formula & case & theory & remark & O-C bond distance at the defect site [angstrom] \\
\hline
4H-SiC & O–Ti complex (Oᵢ–Ti_{Si}), 4H polytype, charge 0, Cs symmetry & HSE06 at r2SCAN's lattice & the structure may be metastable in r2SCAN & 1.391 \\